First-principles data

crystal & space group & functional & result \\
\hline
Hf3O3N2 & Cm & DFT (r2SCAN) & E above hull 58 meV atom⁻¹; cohesive energy E$_c$ 7.58 eV per atom; crystal density 9.08 g/cm^3; formation energy with SOC -2.926 eV per atom \\
Y$_2$Pt$_4$Al$_3$ & Cmce, #64 & DFT (r2SCAN) & electronic DOS at the Fermi energy 0.48 per eV per atom \\
MgPuI4 & P2/m & r²SCAN+rVV10 & net magnetic moment μ 1.00 μ_B/atom \\
Ba2Al2Ge2P & C2/m & DFT (r2SCAN) & principal EFG component V$_{zz}$ at the P site 5.14 ×10²¹ V/m²; (V$_{xx}$ − V$_{yy}$)/V$_{zz}$ at the P site 0.20 \\